Relaxed structures from a DFT study of Ga on Hf's site near the interface of amorphous HfO2 on amorphous InGaZn4O7

They can include metastable forms and reference structures, such as a clean host or a free molecule. Learned potentials proposed many of the starting structures, and made any amorphous part.

A periodic cell (Ga23Hf79In22O314Zn88, net moment 1 μB), relaxed in HSE06:
526
Lattice="11 11 0 -11 11 0 0 0 26.5684" pbc="T T T"
O -6.591 8.632 0.087
O 4.396 8.607 0.133
O -0.041 7.121 0.536
O -0.049 18.12 0.531
O 2.953 6.485 0.643
O 2.957 17.497 0.634
In 1.479 2.508 0.837
In 1.464 13.524 0.836
O -1.272 20.507 0.848
O -4.2 8.981 0.87
O 6.783 8.977 0.898
O -1.27 9.504 0.862
Zn 0.181 10.789 1.033
Zn 0.183 21.786 1.032
Zn -3.651 7.106 1.084
Zn -3.655 18.106 1.08
O -4.824 5.549 1.309
O -4.829 16.55 1.305
Zn -8.135 8.396 1.361
Zn 2.855 8.378 1.396
Zn -5.101 12.802 1.4
Zn 5.9 12.795 1.407
O 1.297 4.471 1.464
O -9.135 9.972 1.539
O 1.858 9.964 1.541
In -2.998 10.526 1.529
In 7.997 10.52 1.531
O -5.84 10.987 1.485
O 5.156 10.984 1.512
O 1.311 15.489 1.456
Zn 4.415 6.023 1.941
Zn 4.415 17.021 1.928
O -0.126 1.586 2.008
O -0.132 12.591 2.006
Zn -0.82 7.923 2.171
Zn -7.668 11.077 2.176
Zn 3.321 11.076 2.176
Zn -0.824 18.922 2.164
O -3.181 12.438 2.268
O 7.827 12.438 2.256
Zn -5.434 9.185 2.438
Zn 5.553 9.177 2.471
O -8.375 12.877 2.477
O 2.619 12.881 2.47
O -5.61 14.231 2.582
O 5.389 14.233 2.581
Ga -1.691 2.359 2.749
O -2.11 4.118 2.689
Zn -4.09 4.369 2.699
O -2.113 15.119 2.688
Zn -4.093 15.37 2.695
O -2.562 7.236 2.77
O -6.73 7.841 2.801
O 4.26 7.827 2.836
Ga -1.697 13.359 2.753
O -2.563 18.239 2.768
Zn 1.478 5.171 3.215
Zn 1.483 16.187 3.209
O 3.458 5.451 3.621
O -3.935 9.961 3.551
O 7.064 9.966 3.56
O 3.463 16.467 3.616
Zn 0.988 1.849 3.72
O 0.115 6.494 3.668
Zn 0.986 12.855 3.716
In -7.264 14.221 3.737
In 3.733 14.224 3.732
O 0.113 17.499 3.666
O -0.727 9.155 3.923
O -0.729 20.161 3.917
O -7.01 10.575 4.02
O 3.987 10.574 4.025
In -1.959 5.695 4.123
In -1.964 16.697 4.119
O 1.731 3.534 4.446
Zn -2.789 8.642 4.381
Zn 8.208 8.644 4.38
Zn -5.21 11.216 4.393
Zn 5.786 11.218 4.399
O 1.731 14.544 4.433
O -1.04 1.873 4.488
Ga 3.689 7.116 4.517
O -1.039 12.87 4.488
Ga 3.711 18.143 4.482
O -3.92 4.877 4.623
O 2.205 8.332 4.623
O -3.925 15.879 4.62
O 2.212 19.334 4.619
Zn -0.86 10.93 4.715
Zn 10.13 10.934 4.709
Ga 0.41 7.932 4.786
Ga 0.413 18.939 4.778
O -5.991 13.078 5.041
O 5.006 13.081 5.043
O -9.725 11.303 5.111
O 1.279 11.307 5.104
Ga -8.261 10.035 5.184
Ga 2.736 10.031 5.185
Zn -4.648 14.371 5.5
Zn 6.349 14.373 5.503
O -2.727 7.186 5.664
O -5.941 7.411 5.68
O 5.047 7.403 5.702
O -2.738 18.189 5.661
Zn 1.018 4.651 5.943
O -0.98 4.942 5.863
Zn 1.007 15.652 5.931
O -0.99 15.942 5.859
Zn -1.45 3.045 6.09
Zn -4.481 6.149 6.082
O -2.079 10.445 6.131
O 8.911 10.457 6.129
Zn -1.451 14.043 6.089
Zn -4.489 17.145 6.083
O 2.288 6.029 6.405
O -4.977 10.861 6.382
O 6.017 10.858 6.39
O 2.264 17.017 6.43
O 0.056 7.922 6.581
O 0.045 18.931 6.571
Ga 1.179 1.328 6.675
Ga 1.185 12.332 6.667
O -3.241 13.427 6.746
Zn -5.638 8.996 6.764
Zn 5.346 8.995 6.776
Zn -6.339 12.302 6.771
Zn 4.663 12.303 6.774
O 7.757 13.429 6.752
O 3.321 9.548 6.894
O -7.664 9.552 6.887
Ga -3.311 11.518 6.949
O 0.431 13.961 6.937
O -5.646 15.519 6.906
O 5.357 15.528 6.907
O 0.427 2.958 6.951
Ga 7.68 11.521 6.963
In -1.542 6.55 7.324
In -1.555 17.555 7.314
Zn -0.827 9.555 7.37
O -8.153 12.146 7.431
O 2.849 12.15 7.434
Zn -0.837 20.562 7.355
Zn 3.688 5.271 7.513
Zn 3.686 16.271 7.508
Zn 1.928 7.572 7.625
Zn 1.909 18.556 7.63
O 0.163 11.245 7.746
O 0.151 0.251 7.759
O -3.363 5.522 8.001
O -3.377 16.532 8.004
O -4.647 8.338 8.363
O 6.324 8.343 8.38
In -4.424 14.66 8.435
In 6.579 14.661 8.433
Ga -8.332 10.431 8.473
Ga 2.659 10.444 8.482
O -5.753 13.019 8.508
O 5.25 13.021 8.508
Zn 0.64 3.868 8.747
Zn 0.641 14.885 8.727
O -0.335 16.572 8.739
O -1.625 19.39 8.748
O -0.339 5.548 8.754
O -1.603 8.379 8.763
O -3.291 11.257 8.757
O 7.707 11.26 8.772
O 2.604 4.121 8.936
O 3.5 6.87 8.908
O 1.487 9.043 8.869
O 2.603 15.124 8.948
O 3.509 17.871 8.899
O 1.484 20.036 8.858
Zn -7.676 13.333 9.223
Zn 3.323 13.336 9.221
Ga 0.273 0.895 9.486
Zn -6.355 8.338 9.461
Zn 4.614 8.35 9.496
Ga 0.254 11.906 9.469
In -4.244 6.45 9.623
O -6.78 10.237 9.585
O 4.195 10.25 9.611
Zn -5.227 11.516 9.587
Zn 5.739 11.537 9.632
In -4.281 17.45 9.626
In -3.284 9.336 9.809
In 7.678 9.334 9.806
O -0.305 13.578 9.824
O -0.248 2.564 9.893
O -8.928 11.729 9.853
O 2.052 11.749 9.856
O -5.65 15.88 10.047
O 5.373 15.889 10.047
In -0.059 8.922 10.305
In -0.093 19.913 10.265
O -0.88 10.856 10.402
O 10.148 10.851 10.436
O -3.634 14.118 10.414
O 7.377 14.12 10.41
In 3.301 5.474 10.48
Ga -0.726 5.896 10.489
Zn -2.738 12.356 10.45
Zn 8.255 12.358 10.454
In 3.33 16.482 10.476
Ga -0.751 16.907 10.47
O -2.57 6.1 10.909
O -4.92 7.98 10.861
O 6.047 7.97 10.881
O -2.593 17.108 10.894
O 0.515 7.105 11.09
O -4.084 10.979 11.097
O 6.908 10.984 11.112
O -6.939 13.087 11.062
O 4.082 13.092 11.053
O 0.483 18.122 11.088
Zn -5.432 14.335 11.375
Zn 5.584 14.346 11.381
O -2.069 8.849 11.5
In -7.606 10.98 11.515
In 3.319 10.98 11.549
O -2.1 19.845 11.487
Zn -2.572 4.247 11.66
O -0.573 4.53 11.748
Zn -2.596 15.264 11.663
O -0.594 15.553 11.726
Zn -0.233 13.63 11.783
Zn -0.222 2.596 11.858
O -9.341 9.783 11.903
O 1.587 9.798 11.943
O 2.288 4.556 12.101
O 3.701 6.878 12.112
O 2.293 15.626 12.106
O 3.722 17.909 12.085
Zn 2.056 18.919 12.127
Zn 2.052 7.952 12.187
Zn -1.594 10.609 12.249
Zn 9.329 10.6 12.243
O -1.917 12.601 12.312
O 9.074 12.6 12.325
Zn 2.764 13.686 12.409
Zn -8.246 13.636 12.476
Zn -2.705 7.376 12.57
Ga 5.152 7.946 12.594
Ga -5.828 7.963 12.551
O -6.268 9.745 12.579
O 4.693 9.727 12.572
Zn -2.737 18.374 12.563
Zn -4.627 10.801 12.955
Zn 6.321 10.812 12.956
O 1.04 12.84 12.966
O 0.99 1.759 13.146
Zn 0.543 5.469 13.096
Zn 0.537 16.482 13.079
O -5.868 15.011 13.173
O 5.148 15.032 13.173
O 6.513 7.025 13.462
O -4.489 7.051 13.459
Zn -9.975 10.767 13.514
O 3.761 11.943 13.464
O -7.256 11.952 13.461
O -2.817 4.102 13.582
Zn 3.485 5.145 13.598
O -2.839 15.109 13.588
Zn 1.029 10.868 13.699
Zn 3.485 16.113 13.651
O 1.384 7.133 13.797
O -4.455 12.63 13.794
O 6.555 12.637 13.81
O 1.37 18.194 13.786
O -1.448 6.644 13.895
O -0.808 9.975 13.888
Ga -2.724 13.277 13.887
Ga 8.288 13.279 13.924
O -1.456 17.666 13.887
O -0.817 20.999 13.874
Zn -4.516 5.085 14.016
Zn -4.542 16.076 14.05
O -3.826 9.608 14.288
O 7.147 9.614 14.276
Zn -0.303 19.146 14.348
Zn -0.27 8.121 14.357
O 2.966 14.209 14.403
O 2.942 3.187 14.454
Zn 4.062 10.292 14.65
O -0.068 15.286 14.63
O -0.046 4.271 14.668
O 4.508 8.259 14.748
Zn -6.968 10.323 14.654
Hf 4.817 13.248 14.709
Hf -6.173 13.28 14.7
O -6.559 8.306 14.752
O 2.167 9.737 14.9
O -8.938 9.927 14.969
Hf 1.137 13.706 14.978
Hf 1.128 2.727 15.075
O -1.686 12.545 15.208
O 9.375 12.52 15.208
Hf -1.738 5.239 15.367
O 3.16 5.811 15.397
Hf 2.57 7.745 15.448
Hf -2.257 10.345 15.388
Hf 8.691 10.376 15.37
Hf -1.727 16.256 15.354
Hf 2.564 18.748 15.41
Hf -4.483 7.876 15.537
O 3.079 16.812 15.455
O -3.724 5.905 15.631
Hf 6.465 7.867 15.564
O 0.967 11.874 15.582
O -3.726 16.928 15.653
O -6.248 11.749 16.048
O 4.736 11.719 16.046
O -5.829 14.828 16.014
O 5.112 14.81 16.044
O -2.539 8.355 16.114
O -2.557 19.385 16.105
O -2.807 3.721 16.23
O 0.637 7.939 16.173
O 0.627 19.047 16.175
O -2.795 14.774 16.26
O 0.995 1.194 16.357
O -3.48 11.501 16.529
O 7.474 11.539 16.491
O -0.761 9.996 16.63
O -0.792 21.046 16.612
O 1.849 3.534 16.821
O 1.828 14.345 16.788
Hf -9.764 10.207 16.909
Hf 1.297 10.301 16.874
O -5.612 6.624 16.994
O 5.355 6.613 17.042
O -5.133 9.15 16.989
O 5.849 9.145 17.046
Hf 3.449 4.756 17.116
O -1.209 6.018 17.133
Hf 3.393 15.659 17.148
O -1.158 17.059 17.113
O -8.123 8.793 17.188
O 2.894 8.821 17.209
Hf 8.693 13.034 17.308
Hf -2.278 13.075 17.27
Hf -4.391 4.742 17.405
Hf -4.375 15.747 17.412
Hf -0.899 8.027 17.486
Hf -0.98 19.059 17.451
Hf -5.144 11.114 17.672
Hf 5.806 11.164 17.741
O 1.951 11.729 18.041
O -0.729 3.525 18.091
O -0.747 14.532 18.081
Hf -6.518 7.961 18.175
Hf 4.49 8.044 18.225
O -8.868 11.608 18.208
O -0.814 1.048 18.335
O 2.962 6.282 18.313
O -0.816 12.048 18.285
O 2.978 17.261 18.315
Hf 0.905 2.356 18.379
O -3.727 13.935 18.382
O 7.331 14.019 18.41
Hf 0.932 13.327 18.488
O -6.096 15.287 18.498
O 4.9 15.333 18.501
O 0.321 9.395 18.64
O 0.284 20.402 18.649
O -3.313 5.9 18.771
O -3.285 16.864 18.753
O -2.264 8.703 18.903
O 8.705 8.708 18.887
O 7.597 11.455 18.906
O -6.229 9.896 18.964
O -3.452 11.384 18.976
O 4.778 9.969 19.064
O 5.178 12.636 19.077
O 2.324 3.793 19.214
Hf -1.448 5.124 19.21
O -5.904 12.502 19.201
O 2.367 14.807 19.17
Hf -1.427 16.112 19.213
O 0.264 6.831 19.284
O 0.321 17.887 19.37
Hf -1.617 10.623 19.564
Hf 9.379 10.627 19.583
O -5.378 7.441 19.817
O 5.641 7.449 19.843
Hf 4.215 14.149 20.049
Hf 1.848 5.675 20.061
Hf -6.818 14.238 20.081
Hf 1.884 16.675 20.084
Hf -3.338 7.677 20.256
Hf 7.664 7.714 20.303
O 0.692 1.985 20.425
Hf 1.099 8.792 20.36
Hf -3.761 13.026 20.368
Hf 7.196 13.01 20.369
O -2.309 14.667 20.428
Hf 1.063 19.741 20.373
O -2.33 3.675 20.465
O -8.601 10.333 20.455
O 2.417 10.281 20.492
O 0.722 12.999 20.494
O 2.757 7.56 20.616
Ga 4.317 10.865 20.611
Hf -6.619 10.98 20.552
O 2.76 18.584 20.629
O -0.024 4.675 20.711
O -0.006 15.671 20.708
O -1.966 12.154 20.842
O -1.99 6.425 20.923
O 9.002 12.143 20.869
O -1.998 17.43 20.939
O -0.1 10.351 21.034
O 3.452 12.526 21.13
O -5.107 14.444 21.102
O 5.881 14.452 21.097
O -0.094 21.346 21.052
O 3.553 4.981 21.175
O 8.4 9.522 21.234
O -7.64 12.658 21.193
O 3.563 15.995 21.179
O -2.631 9.534 21.272
O 6.095 11.464 21.28
O -4.806 11.508 21.401
Hf -0.88 2.74 21.499
Hf -0.88 13.737 21.535
Hf -6.303 7.396 21.661
Hf 4.682 7.458 21.668
Hf -9.402 11.701 21.796
Hf 1.677 11.675 21.794
O -6.274 9.454 21.882
O 4.611 9.473 21.942
O -4.273 7.982 22.125
O -0.039 8.002 22.057
O -0.034 19.005 22.064
O 6.698 8.084 22.151
O 1.387 5.952 22.303
O 1.403 16.956 22.315
Hf -0.777 5.887 22.454
Hf -0.771 16.902 22.472
O -5.271 5.906 22.647
O 5.792 5.943 22.607
Hf -4.369 10.03 22.686
Hf 6.465 10.132 22.707
O 7.691 13.45 22.667
O -3.218 13.518 22.65
Hf -1.094 9.872 22.82
Hf 9.827 9.863 22.804
O -0.129 1.183 22.891
O -0.098 12.165 22.906
O 1.77 14.268 22.948
O 1.731 3.298 22.959
O -9.259 9.726 22.951
O 1.659 9.729 22.975
Hf -4.46 15.104 22.964
Hf 6.53 15.081 22.965
Hf 2.957 4.723 23.126
Hf 2.975 15.708 23.12
O -0.718 3.927 23.159
O -0.679 14.942 23.17
O 3.545 7.205 23.34
O -2.728 5.493 23.413
Hf 1.528 7.717 23.447
O -2.71 16.495 23.442
O 3.564 18.282 23.351
O -2.698 10.889 23.541
O 8.234 10.861 23.541
Hf 1.54 18.733 23.451
O -6.378 14.527 23.628
O 4.629 14.504 23.641
O -2.162 8.283 23.775
O -8.647 12.026 23.754
O 2.39 12.001 23.764
O -2.148 19.252 23.755
Hf -3.879 7.085 24.078
Hf 7.106 7.112 24.057
O -5.268 11.609 24.213
O 5.703 11.577 24.194
Hf 0.552 2.472 24.458
O -0.041 6.725 24.465
O -4.926 8.902 24.468
O 5.99 8.872 24.499
Hf 0.562 13.467 24.459
O -0.033 17.718 24.468
Hf -3.243 12.522 24.608
Hf 7.749 12.513 24.62
O -0.187 9.655 24.708
O -0.184 20.649 24.658
Hf -6.936 12.906 24.826
Hf 4.056 12.897 24.84
Zn -1.852 4.133 24.874
O 2.457 5.676 24.875
Hf -9.142 10.448 24.947
Zn -1.847 15.136 24.87
O 2.471 16.681 24.857
O -1.454 2.08 25.048
Hf 1.856 10.443 24.962
O -1.444 13.102 25.049
O -3.807 14.585 24.952
O 7.206 14.592 24.959
O -5.391 6.132 25.249
O 5.604 6.116 25.226
O 2.184 8.431 25.248
O 2.154 19.429 25.27
Hf -7.084 7.166 25.444
Hf 3.917 7.162 25.449
O 2.396 2.9 25.59
Hf -1.144 8.102 25.624
O 2.404 13.9 25.592
Hf -1.138 19.105 25.613
O -0.016 4.104 25.716
O -7.331 11.037 25.717
O 0 15.102 25.723
O 3.665 11.035 25.755
O -2.797 6.997 25.891
O -2.811 18.04 25.886
O 0.826 0.869 26.024
Hf -5.43 10.203 26.018
O 0.828 11.877 26.029
Hf 5.546 10.174 26.055
Zn -5.085 15.411 26.236
Zn 5.926 15.408 26.245
O -3.713 11.402 26.284
O 7.262 11.383 26.283
Hf 1.089 5.633 26.398
O -5.891 13.614 26.353
O 5.135 13.603 26.35
Hf 1.094 16.645 26.382
